Computed values

the reaction SiN(C(CH3)(NCH(CH3)2))(CH(CH3)2)* → iPr-amd* + Si* on Ni/Si-terminated NiSi(010) (axes b < a < c) (iPr-amd: N,N'-diisopropylacetamidinate) was studied in rev-vdW-DF2 (remark: not checked against measurements; the surface itself rearranges), where its reaction energy (each species adsorbed separately) equals -0.24 eV.